Calculated properties

## clean wz-ZnO(10-10) surface, C atom (in C4H12HfN2; bonded to 3 H and N; C-N 1.46 Å) of the adsorbed product of the step Hf(NMe2)3* → Hf(NMe2)2* + NMe2* (earlier: Hf(NMe2)4 dissociates at its bond to NMe2), coverage 0.75 per nm²
r2SCAN ΔSCF on r2SCAN+rVV10 geometries results
remark: not checked against measurements; bonds had lengthened beforehand, which the equation doesn't show; the product may have lower forms
core-level C 1s binding-energy shift (relative to C bonded to 3 H and N in gaseous Hf(NMe2)4, a mean over 8 such atoms): 0.24 eV
initial-state part of the C 1s shift (relative to C bonded to 3 H and N in gaseous Hf(NMe2)4, a mean over 8 such atoms): 1.51 eV
final-state (screening) part of the C 1s shift (relative to C bonded to 3 H and N in gaseous Hf(NMe2)4, a mean over 8 such atoms): -1.27 eV

## (101)-oriented α-cristobalite SiO2 with a single-silanol surface concentration of 4.9 × 10¹⁴ cm⁻², C atom (in C4H11HfO2; bonded to 2 H, O and C; one of 2 alike) of the adsorbed product of the step O-Hf(OEt)3* → O-HfH(OEt)2* + MeCH=O (earlier: Hf(OEt)4 monomer binds at O-H and loses OEt as EtOH), coverage 0.61 per nm²
HSE06 ΔSCF on r2SCAN+rVV10 geometries results
remark: not checked against measurements; the product may have lower forms
core-level C 1s binding-energy shift (relative to C bonded to 2 H, O and C in gaseous Hf(OEt)4): 0.03 eV

## (0001)-oriented α-Al2O3 with its surface hydroxylated to 15.3 bridging OH per nm², C atom (in C3H7AlO; bonded to 3 H and C; one of 2 alike) of the adsorbed product of the step O-H* + O-AlMe(OiPr)* → (O)2Al(OiPr)* + CH4 (earlier: AlMe2(OiPr) monomer binds at O-H and loses Me as CH4), coverage 0.73 per nm²
PBEsol ΔSCF on r2SCAN+rVV10 geometries results
remark: not checked against measurements; the product may have lower forms
core-level C 1s binding-energy shift (relative to C bonded to 3 H and C in gaseous AlMe2(OiPr)): -1.69 eV

## pristine monoclinic HfO2(001), C atom (bonded to 3 H and Si; one of 3 alike) of intact adsorbed SiMe3(NMe2), coverage 0.95 per nm²
PBEsol ΔSCF on r2SCAN+rVV10 geometries results
remark: not checked against measurements; the surface is metastable, as it has a lower form; a bond of the surface opens
core-level C 1s binding-energy shift (relative to C bonded to 3 H and Si in gaseous SiMe3(NMe2)): -0.07 eV

## bare Ru(0001), C atom (bonded to H, 2 C and Mo, and to Ru of the surface; C-C 1.43 Å, C-Mo 2.38 Å, C-surface Ru 2.49 Å) of intact adsorbed Mo(C6H6)2, coverage 0.99 per nm²
r2SCAN ΔSCF on r2SCAN+rVV10 geometries results
remark: not checked against measurements; partly dissociated, with a bond stretched by over 18%; at best metastable, as a reacted form is lower
core-level C 1s binding-energy shift (relative to C bonded to H, 2 C and Mo in gaseous Mo(C6H6)2, after adding the adsorbate-free surface's work function): -0.28 eV
initial-state part of the C 1s shift (relative to C bonded to H, 2 C and Mo in gaseous Mo(C6H6)2, after adding the adsorbate-free surface's work function): 2.23 eV
final-state (screening) part of the C 1s shift (relative to C bonded to H, 2 C and Mo in gaseous Mo(C6H6)2, after adding the adsorbate-free surface's work function): -2.51 eV

## amorphous InGaZnO4 with 6.9 OH groups/nm², C atom (in C12H33N4Zr; bonded to 3 H and C; one of 4 alike) of reacted Zr(NEtMe)4 (turned into C12H33N4Zr (with H from the slab, on Ga and O)), coverage 0.43 per nm²
PBEsol ΔSCF on r2SCAN+rVV10 geometries results
remark: not checked against measurements; one small patch, and a learned potential made the glass; the surface is metastable, as it has a lower form; other products may be lower
core-level C 1s binding-energy shift (relative to C bonded to 3 H and C in gaseous Zr(NEtMe)4): -0.52 eV

## nitrided 4H-SiC/SiO2 stack with (0001) and (000-1) interfaces, C atom (bonded to 2 H at 1.09 Å and 2 Si at 1.94 to 1.96 Å; bonded to the added H; 1.3 Å into the amorphous SiO2 from the interface at the Si face (0001) of 4H-SiC) at interstitial H (charge +1; 1.5 Å into the amorphous SiO2 from the interface at the Si face (0001) of 4H-SiC) in a stack
PBEsol ΔSCF on HSE06 geometries results
remark: atoms' shifts narrowly missed their lab check; one small model of the interface; includes a wider rearrangement of the stack; atoms move off their sites
core-level C 1s binding-energy shift (relative to the same atom without the defect): 0.46 eV
initial-state part of the C 1s shift (relative to the same atom without the defect): -0.35 eV
final-state (screening) part of the C 1s shift (relative to the same atom without the defect): 0.81 eV

## clean (110) surface of tantalum, C atom (bonded to 2 C and N, and to Ta of the surface) of intact adsorbed aniline, coverage 0.81 per nm²
r2SCAN ΔSCF on r2SCAN+rVV10 geometries results
remark: not checked against measurements
core-level C 1s binding-energy shift (relative to C bonded to N and 2 C in gaseous aniline, after adding the adsorbate-free surface's work function): -0.35 eV
initial-state part of the C 1s shift (relative to C bonded to N and 2 C in gaseous aniline, after adding the adsorbate-free surface's work function): 2.94 eV
final-state (screening) part of the C 1s shift (relative to C bonded to N and 2 C in gaseous aniline, after adding the adsorbate-free surface's work function): -3.29 eV